Calculated properties

formula  theory  remark  log10(k_f/s⁻¹) at 200 °C  log10(k_f/s⁻¹) at 300 °C  log10(k_f/s⁻¹) at 400 °C  log10 of the reverse rate constant in s⁻¹ at 300 °C
reaction of adsorbed cyclopentadienyl to give adsorbed CHCHCHCHCH on the (111) surface of nickel  harmonic transition-state theory on rev-vdW-DF2  this method missed its lab check on barriers  3.7  5.2  6.3  9.3